First-principles data

SrZn2(AsO4)2 (space group P21/c), Zn on Sr's site, in the growth that favours it most by r2SCAN with HSE06 band edges → formation energy at the VBM for charge state +1 0.12 eV
C20H14N2O8 (space group P-1), substitutional chlorine impurity at the oxygen site, chemical potentials from equilibrium with the compound's decomposition products, position 2i, (x, y, z) = (0.01, 0.84, 0.11) by r2SCAN+rVV10 with HSE06 band edges (remark: further charges may be stable) → formation energy at the VBM for charge state +1 -0.13 eV
calcium pyrotantalate (Ca2Ta2O7) (space group C2/m), interstitial oxygen, defect formation energy minimized over growth conditions by r2SCAN with HSE06 band edges → formation energy at the VBM for charge state +2 0.53 eV
MgHgO2 (space group R-3m), interstitial Hg, in equilibrium with the phases into which the crystal would decompose by r2SCAN with HSE06 band edges → formation energy at the VBM for charge state +2 1.11 eV
neodymium iodate (Nd(IO3)3) (space group P21/c), interstitial oxygen, atomic chemical potentials pinned by the products of host decomposition by r2SCAN with HSE06 band edges → formation energy at the VBM for charge state +2 -1.34 eV, formation energy at the VBM for charge state +1 0.03 eV
BaIn2O4 (space group P21/c), substitutional lanthanum impurity at the barium site, 4e (0.25, 0.74, 0.31), under optimal growth conditions for forming this defect by r2SCAN with HSE06 band edges (remark: further charges may be stable) → formation energy at the VBM for charge state +1 -2.34 eV, formation energy at the VBM for charge state 0 0.36 eV
6H-rubidium magnesium fluoride, interstitial fluorine, defect formation energy minimized over growth conditions by r2SCAN with HSE06 band edges → formation energy at the VBM for charge state +1 0.78 eV
In6WO12 (space group R-3), Eu on In's site, in the growth that favours it most by r2SCAN with HSE06 band edges → formation energy at the VBM for charge state +1 -0.32 eV, formation energy at the VBM for charge state 0 0.80 eV
BaAgP3O9 (space group P212121), substitutional nitrogen impurity at the oxygen site, Wyckoff position 4a at (0.08, 0.4, 0.77), chemical potentials most favourable to the defect by r2SCAN with HSE06 band edges (remark: further charges may be stable) → formation energy at the VBM for charge state 0 2.40 eV
ZnZrNb2O8 (space group P2), Nb vacancy, site 1d at 0.5 0.89 0.5, in the growth that favours it most by r2SCAN with HSE06 band edges (remark: further charges may be stable) → formation energy at the VBM for charge state +3 3.57 eV, formation energy at the VBM for charge state +2 4.46 eV, formation energy at the VBM for charge state +1 5.50 eV, formation energy at the VBM for charge state 0 6.65 eV, formation energy at the VBM for charge state -1 8.41 eV, formation energy at the VBM for charge state -2 11.11 eV
bixbyite In2O3 (space group Ia-3), W on In's site, site 24d at 0.28 0 0.25, in the growth that favours it most by r2SCAN with HSE06 band edges (remark: further charges may be stable; Its formation energy is below zero at every Fermi level, so either the crystal takes up this defect in bulk, or a competing phase that would limit it isn't listed) → formation energy at the VBM for charge state +3 -7.60 eV, formation energy at the VBM for charge state +2 -5.45 eV
MgGa4O7 (space group C2/c), interstitial gallium, defect formation energy minimized over growth conditions by r2SCAN with HSE06 band edges (remark: further charges may be stable) → formation energy at the VBM for charge state +3 -7.88 eV, formation energy at the VBM for charge state +1 -1.34 eV
AgIn2AsS2 (space group I-4m2), substitutional gadolinium impurity at the silver site, defect formation energy minimized over growth conditions by r2SCAN+rVV10 with HSE06 band edges (remark: further charges may be stable) → formation energy at the VBM for charge state +2 0.10 eV, formation energy at the VBM for charge state +1 0.86 eV, formation energy at the VBM for charge state 0 1.65 eV
ordered Cd0.25Zn0.75O (space group Pmn21), substitutional fluorine impurity at the oxygen site, Wyckoff position 2a at (0, 0.8, 0.13), chemical potentials most favourable to the defect by r2SCAN with HSE06 band edges (remark: further charges may be stable) → formation energy at the VBM for charge state 0 0.35 eV
Ba2ScO3F (space group I4mm), substitutional lanthanum impurity at the barium site, Wyckoff position 2a at (0, 0, 0.28), chemical potentials most favourable to the defect by r2SCAN with HSE06 band edges (remark: further charges may be stable) → formation energy at the VBM for charge state +1 -3.18 eV, formation energy at the VBM for charge state -1 6.61 eV
cesium hexafluorohafnate (Cs2HfF6) (space group P-3m1), substitutional aluminum impurity at the hafnium site, defect formation energy minimized over growth conditions by r2SCAN with HSE06 band edges (remark: further charges may be stable) → formation energy at the VBM for charge state 0 0.03 eV, formation energy at the VBM for charge state -1 3.89 eV